Computed values

We ran r2SCAN+rVV10 on FC6H4NH2 adsorbed on amorphous HfO2 with 6.7×10¹⁴ OH/cm² (cell footprint 1.19 nm²) (remark: one patch of a glass that a learned potential made) and found that its nearest-neighbor distance from the molecule's N to surface Hf is 2.46 angstrom, its nearest-neighbor distance from the molecule's H to surface O is 1.94 angstrom and its net Bader charge on the adsorbed molecule is 0.04 e.